Crystal	Case	Method	Formation energy [eV per atom]
ZrSSe	sheet	revTPSS	-1.50